DFT results

When BaYGaS4 in P21/m is calculated with r²SCAN+rVV10, the EFG Vzz (Ga) is 1.86 ×10²¹ V/m², the EFG asymmetry parameter η at the Ga site is 0.66, the magnitude of e²qQ/h at the Ga site is 7.68 MHz and the frequency of the uppermost Ga NQR line is 4.10 MHz.